DFT results

Compound  Symmetry  System  Theory  Remark  Result  expt.
YAlInN₃(112̄0)  P3m1, no. 156  d_slab = 6.5 Å  DFT (PBE)  -  VBM depth below vacuum 3.65 eV  -
ZrO2  Pca21  (100) surface, 5.3 Å film  r²SCAN+rVV10  doubtful: the cells may differ in a second way, such as a distortion that only some of them made, so their differences needn't come from the stated change  electron affinity (EA) 3.46 eV  ZrO2 (phase not stated): electron affinity 2.4 eV
A-type scandium oxide(0001)  -  d_slab = 22.2 Å  HSE06 hybrid DFT  -  electron affinity (EA) 2.53 eV  -
CoMnAs₂(100)  Pmn2₁, no. 31  d_slab = 5.2 Å  DFT-LDA  doubtful: it includes the strain energy of another functional's geometry  surface energy per unit area 1.81 J m⁻²  -
Heusler TiRu₂Al(110)  Fm3̄m, no. 225  d_slab = 6.4 Å  r2SCAN meta-GGA  doubtful: it includes the strain energy of another functional's geometry  surface energy per unit area 2.53 J m⁻²  -
Sc₄AlInN₆  Cm, no. 8  -  DFT (PBE)  -  E_f -1.35 eV/atom  -
body-centered cubic sodium  -  -  DFT (PBE)  -  Voigt-Reuss-Hill Poisson ratio ν_VRH 0.341  Poisson's ratio 0.32 (bcc, polycrystal, derived from measured elastic moduli)
VNbC2  P-6m2  B substituting for C, 1 in 18  MACE-MPA-0 (machine-learned potential)  -  substitution energy -0.03 eV  -
VMoN₂(101̄0)  P6₃/mmc, no. 194  d_slab = 7.3 Å  DFT-LDA  -  electronic DOS in a window of about ±0.2 eV centered on the Fermi energy 0.486 states/eV per atom  -
β-silicon nitride(0001)  P6₃/m, no. 176  d_slab = 7.3 Å  r2SCAN meta-GGA  -  VBM depth below vacuum 6.00 eV  -
dhcp aluminum(0001)  -  d_slab = 11.8 Å  r2SCAN meta-GGA  doubtful  electronic DOS in a window of about ±0.2 eV centered on the Fermi energy 0.451 states/eV per atom  -
ZrSnSe₄  P2/m, no. 10  Sb incorporated on the Se sublattice (SbSe) (next to 2 Sn and 1 Zr), substituted fraction x = 1/16  r2SCAN meta-GGA  doubtful: it includes the strain energy of another functional's geometry  substitution energy 1.65 eV  -